Computed values

## conversion of adsorbed AlH(CH3)2 and adsorbed CuI into adsorbed AlH(CH3)2I and adsorbed Cu on Al-terminated θ-CuAl2(001)
RPBE//rev-vdW-DF2 results
remark: this method puts whole depositions too far uphill; the surface itself rearranges
reaction energy (each species adsorbed separately): 0.29 eV

## the gas-phase reaction Al(CH3)ClI → AlCl + CH3I
ωB97M-V//PBE0-D3(BJ) results
remark: this method missed its lab check on main-group barriers; the program warned about an electronic state
activation enthalpy at 298 K (one step): 395.5 kJ/mol

## organosilicate glass (SiCOH) with one methyl group to three Si (modelled as Si30C10O55H30), reaction Si-CH3 + HCl → Si-Cl + CH4 of one molecule with one Si-CH3 bond, at one 1.83 Å bond picked as typical, with the attacked Si bonded to 3 O and 1 C, and the leaving C to 3 H and 1 Si at angles of 110°, 110° and 112° to the bond, before the molecule comes
r²SCAN+rVV10 results
remark: the glass is a bond-switching model
Bader charge of the attacked Si: 3.15 e
Bader charge of the leaving C: -0.78 e

## loss of one H atom from adsorbed CH3 to the surface, forming CH2* and H*, on Si-terminated CoSi2(111)
r²SCAN+rVV10//rev-vdW-DF2 results
remark: not checked against measurements
reaction energy (each species adsorbed separately): 0.25 eV

## Cu adatom on Al(110)
transition-state theory on PBEsol with r²SCAN+rVV10's prefactor results
remark: the same calculation in r2SCAN+rVV10 missed its lab check on barriers; the adatom is metastable, as it's lower once it enters or rearranges the surface
rate per path of hopping in the easiest direction (25 °C): 4600 s⁻¹
rate per path of hopping in the easiest direction (100 °C): 280000 s⁻¹
rate per path of hopping in the easiest direction (250 °C): 3.1e+07 s⁻¹
rate per path of hopping in the easiest direction (400 °C): 4.2e+08 s⁻¹

## TaCl5 + SiH4 → Ta(SiH3)Cl4 + HCl (silylation, gas phase)
transition-state theory with Eckart tunneling on CCSD(T)//ωB97X-D3(BJ) results
remark: not checked against measurements; its basis overbinds saddles with such heavy atoms, so the barrier is probably too low
log10 of the rate constant in cm³ molecule⁻¹ s⁻¹ (100 °C, high-pressure limit): -33.5
log10 of the rate constant in cm³ molecule⁻¹ s⁻¹ (200 °C, high-pressure limit): -29.0
log10 of the rate constant in cm³ molecule⁻¹ s⁻¹ (300 °C, high-pressure limit): -26.0
log10 of the rate constant in cm³ molecule⁻¹ s⁻¹ (400 °C, high-pressure limit): -23.9

## CH3CNHCH3 adsorbed on the Rh(111) surface
rev-vdW-DF2 results
shortest bond from adsorbate C to surface Rh: 2.05 Å
shortest bond from adsorbate N to surface Rh: 2.11 Å
C-C bond length within the adsorbate: 1.51 Å
C-N bond length within the adsorbate: 1.48 Å

## the gas-phase dissociation Ru(allyl)Br(CO)3⁺ → Ru(allyl)Br(CO)2⁺ + CO
ωB97M-V//ωB97X-D3(BJ) results
remark: not checked against measurements
dissociation energy at 0 K: 1.22 eV

## bilayer of α-In2Se3 (fourfold side down) sliding from AbBcA BcCaB to AbBcA CaAbC stacking, site order: bottom to top, uppercase = anion
optB86b-vdW results
remark: not checked against measurements; rough, as the gap is nearly or fully closed; a layer's own planes slip at some shifts, so it may keep its form only by symmetry; sensitive to the choice of valence shells
interlayer binding energy (in AbBcA BcCaB stacking): 20.33 meV/Å²
peak interlayer shear stress (out of AbBcA BcCaB stacking): 425 MPa

## wurtzite GaN alloyed with Zn and Hf at 25% and 25% of the cation sites, respectively, cell relaxed to zero stress, single Ga24Zn12Hf12N48 SQS, all units switched together via the layered hexagonal phase
PBEsol results
remark: the same calculation in r2SCAN+rVV10 missed its lab check; real films switch at far lower fields
intrinsic coercive field from the path's steepest slope (forward): 16.1 MV/cm
intrinsic coercive field from the path's steepest slope (backward): 16.9 MV/cm

## Si dangling bond (backed by two Si and one O) with added NH2 near the interface of HfO2 on Si(001), 0.5 Å into the silicon from its upper (001) interface with HfO2 (interface 1)
HSE06 results
remark: one site in one model; the site was built around H, so may be tight; a lower structure may be missing; not checked against measurements
passivation reaction energy (negative if exothermic) exchanging atoms with N2 molecules and H2 molecules (Fermi level at mid-gap of Si): -2.49 eV
passivation reaction energy (negative if exothermic) from NH3, releasing 1/2 H2 (Fermi level at mid-gap of Si): -1.38 eV

## WSi2 (I4/mmm), randomly placed Ge atoms on Si sites, 12.2 per 100 lattice sites, or 18% of the Si sites, atoms at rest, averaged over directions
PBEsol + Kubo-Greenwood results
remark: not checked against measurements; the extrapolation to zero broadening is over 20% unsure; the cells have too few levels near the Fermi level for a sure extrapolation; unreliable and perhaps mostly an artifact, as the method gives even the perfect crystal a sizable resistivity; the host has few or slow carriers, so it may be off severalfold
residual resistivity: 3.0 μΩ cm
residual resistivity per defect concentration: 0.25 μΩ cm per % of sites

## the gas-phase reaction Y(NEt2)3 → Y(NHEt)(NEt2)2 + C2H4
ωB97M(2)//PBE0-D3(BJ) results
remark: not checked against measurements
reaction enthalpy at 298 K: 87.5 kJ/mol

## rutile TiO2 with 2 Al for Ti and 1 O vacancy in 16 formula units, lowest arrangement found, (100) film at +2% biaxial strain, space group P1, the ideal rutile cell's axes
r²SCAN+rVV10 results
remark: not checked against measurements; the rutile cell can't hold a distortion that may lower it
lattice constant a: 4.467 Å
lattice constant b: 4.660 Å
lattice constant c: 3.000 Å
volume per formula unit: 31.21 Å³
largest deviation of a cell angle from 90°: 1.1 degrees

## near-interface N_O plus H in an a-Al2O3/a-InGaZn4O7 stack, distance from interface 1 into the amorphous InGaZn4O7: 6.4 Å
HSE06 results
remark: one site in one model; includes a wider rearrangement of the stack; its depth differs with its charge; this method missed its lab check
transition level above valence band of amorphous InGaZn4O7 (+3/0): 1.32 eV

## initial complex of WOF4 with AlH(CH3)2 on the gas-phase ligand-exchange pathway to WH(O)F3 + Al(CH3)2F, spin multiplicity 1
ωB97X-D3(BJ) results
entropy at 298 K and 1 bar relative to the separated reactants: -172.6 J/(mol K)
W-Al distance (additional bond between the two reactants): 2.85 Å
W-Al Mayer bond order (additional bond between the two reactants): 0.20
O-Al distance (additional bond between the two reactants): 1.86 Å
O-Al Mayer bond order (additional bond between the two reactants): 0.60
total Hirshfeld charge on the first reactant's atoms: -0.11 e

## an isolated pair of neutral Y and Te atoms, lowest electronic state found, relative to the separate atoms
scalar-relativistic CCSD(T) results
remark: not checked against measurements
interaction energy (1.6 Å apart): 26.63 eV
interaction energy (1.8 Å apart): 11.03 eV
interaction energy (2 Å apart): 2.670 eV
interaction energy (2.2 Å apart): -1.486 eV
interaction energy (2.4 Å apart): -3.306 eV

## an isolated pair of neutral Li atoms, lowest electronic state found, classical scattering by the repulsive part of the potential, by centre-of-mass energy
scalar-relativistic r²SCAN results
remark: not checked against measurements
momentum-transfer cross section (at 100 eV): 0.606 Å²
momentum-transfer cross section (at 300 eV): 0.212 Å²
momentum-transfer cross section (at 1000 eV): 0.0490 Å²

## AlTiN2 (I4_1/amd), point defect F_i, most stable site, F takes a site of N and pushes that atom out, F next to 2 Al and 3 Ti and 1 N, host N displaced off the lattice sites, F taken from HF with release of H2
PBEsol on rescaled r²SCAN geometries results
remark: not checked against measurements
solution energy (without zero-point energy): 4.69 eV
solution energy (with zero-point energy from r2SCAN): 4.65 eV

## an isolated pair of neutral Mg and Mn atoms, lowest electronic state found, relative to the separate atoms
scalar-relativistic r²SCAN results
remark: not checked against measurements
interaction energy (1.6 Å apart): 6.303 eV
interaction energy (1.8 Å apart): 3.517 eV
interaction energy (2 Å apart): 1.764 eV
interaction energy (2.2 Å apart): 0.833 eV
interaction energy (2.4 Å apart): 0.396 eV
interaction energy (2.6 Å apart): 0.210 eV

## β-Si3N4(0001) with a mixed termination of Si-H at 6.0 nm⁻² and NH at 6.0 nm⁻², reaction N-H* + SiMe3(NMe2) → N-SiMe3* + HNMe2 (SiMe3(NMe2) = (dimethylamino)trimethylsilane), 1.50 nm² supercell, gas pressure 10 Pa
transition-state theory on optB88-vdW//r²SCAN+rVV10 results
remark: r2SCAN+rVV10 missed its lab check on sticking probabilities
log10 of the net rate per site in s⁻¹, ignoring competing reactions (150 °C): -23.5
log10 of the net rate per site in s⁻¹, ignoring competing reactions (250 °C): -19.9
log10 of the net rate per site in s⁻¹, ignoring competing reactions (350 °C): -17.5
log10 of the net rate per site in s⁻¹, ignoring competing reactions (450 °C): -15.7

## amorphous InGaZnO4 (a-InGaZnO4), O atom (neighbours Ga at 1.87 Å (which has 4 O), Ga at 1.92 Å (3 O), In at 2.32 Å (6 O); 2.63 Å from the defect) at interstitial H (charge -1; as H on metal; nearest metals Ga at 1.6 Å, Zn at 2.0 Å, Ga at 2.8 Å, In at 3.0 Å and Ga at 3.3 Å)
r²SCAN results
remark: such values missed their lab check; a learned potential made the glass; usually not the lowest form at this charge; includes a lasting rearrangement of the glass
quadrupole coupling C_Q of ¹⁷O: 5.15 MHz
field-gradient asymmetry η: 0.45

## asymmetric 35.4° grain boundary (1 -4 1)/(-11 -4 5) (Σ27) in CsCl-type OsAl
PBEsol + spin-orbit coupling + Landauer transport results
remark: the same calculation in r2SCAN missed its lab check on pure metals' clean boundaries
specific resistance: 1.75 fΩ m²
mean electron reflection probability (incident from the (1 -4 1) grain): 68.2 %
mean electron reflection probability (incident from the (-11 -4 5) grain): 68.4 %
Landauer conductance per area: 0.3893 ×10¹⁵ S/m²

## MoO2Br adsorbate on the mixed molybdenum/nitrogen termination of beta-Mo2N(001)
rev-vdW-DF2 results
shortest bond from adsorbate Mo to surface Mo: 2.73 Å
shortest bond from adsorbate Br to surface Mo: 2.70 Å
shortest bond from adsorbate O to surface Mo: 2.00 Å
Mo-Br bond length within the adsorbate: 2.57 Å
longest Mo-O bond length within the adsorbate: 1.83 Å

## diamond (C), point defect H_i, neutral charge state with 1 unpaired electron
HSE06 (partly with r²SCAN force constants) + T-matrix and Boltzmann transport results
remark: the same calculation in r2SCAN missed its lab check; leaves out scattering by the defect's spin or reorientation; from a small supercell, whose images affect the defect strongly
lattice thermal conductivity at 300 K (1e17 defects/cm³): 2610 W/(m K)
lattice thermal conductivity at 300 K (1e18 defects/cm³): 2560 W/(m K)
lattice thermal conductivity at 300 K (1e19 defects/cm³): 2230 W/(m K)
lattice thermal conductivity at 300 K (1e20 defects/cm³): 1350 W/(m K)
lattice thermal conductivity at 300 K (1e21 defects/cm³): 618 W/(m K)

## (110) slab in vacuum with 10 cation layers cleaved from bulk rock-salt MgO (space group Fm-3m), double-sided adsorption, 1 H2O per side per (2×2) cell of 50 Å²
r²SCAN+rVV10 results
remark: not checked against measurements
change from the bulk in the spacing between cation layers 1 and 2 (counted from the surface, mean of both faces): -8.5 %
change from the bulk in the spacing between cation layers 2 and 3 (counted from the surface, mean of both faces): 4.1 %
change from the bulk in the spacing between cation layers 3 and 4 (counted from the surface, mean of both faces): -1.5 %
change from the bulk in the spacing between cation layers 4 and 5 (counted from the surface, mean of both faces): 0.7 %
change from the bulk in the spacing between cation layers 5 and 6 (counted from the surface, mean of both faces): -0.5 %

## a-SiO2 (4.1 OH/nm²), reaction O-H* + AlMe3 → O-AlMe2* + CH4 (AlMe3 = trimethylaluminium), 1.45 nm² supercell, gas pressure 10 Pa
transition-state theory on ωB97M-V//r²SCAN+rVV10 results
remark: not checked against measurements; one patch of a glass that a learned potential made; the slab has a lower form
Arrhenius activation energy of desorption of the gaseous product (250 °C): 0.11 eV
log10 of the rate constant of desorption of the gaseous product in s⁻¹ (250 °C): 11.8

## gas-phase negative-ion formation process SnBr + e⁻ → Br⁻ + Sn
PBE0-D3(BJ)//ωB97X-D3(BJ) results
remark: not checked against measurements; an atom's spin-orbit lowering may be too small
thermochemical threshold energy at 0 K: 0.14 eV

## wurtzite AlN (P63mc), Ca on Al's site, net spin 2 μB at charge +1 and 1 μB at charge 0
HISS results
mass-weighted displacement ΔQ between the charge states (+1/0): 1.47 amu^½ Å
largest displacement of an atom between the charge states (+1/0): 0.14 Å

## Sb-substituted R3m InGaZnO4 (Ga-site fraction 4%, dopant density 4.9×10²⁰ cm⁻³), gallium and zinc occupying different crystal layers, neutral dopant superlattice, r2SCAN cell parameters of the undoped host, SOC excluded
LAK on r²SCAN geometries results
remark: not checked against measurements; one dopant per cell can't show mixed charge states
number of free carriers per dopant in the host's bands: 0.00

## gaseous CoBr(CO)2⁻, anion of: bromodicarbonylcobalt
ωB97M-V//ωB97X-D3(BJ) results
remark: spin-contaminated
ground-state spin multiplicity: 2

## amorphous indium gallium zinc oxide with an atomic ratio of In:Ga:Zn = 1:3:6, In atom (neighbours O at 2.03, 2.13, 2.23 and 2.26 Å; nearest metal Zn at 2.82 Å; 2.15 Å from the defect) with the most spin in its sphere at an O vacancy (charge +1; the missing O was bonded to 1 In, 1 Ga and 1 Zn; nearest metals In at 2.1 Å, Ga at 2.2 Å, Zn at 2.4 Å, Zn at 3.2 Å and Ga at 3.2 Å)
r²SCAN results
remark: a learned potential made the glass; it may ionize in a larger cell; this form is never the stable one in HSE06
net s spin on the atom (in its PAW sphere): 0.142 electrons
net p spin on the atom (in its PAW sphere): 0.083 electrons
net d spin on the atom (in its PAW sphere): 0.001 electrons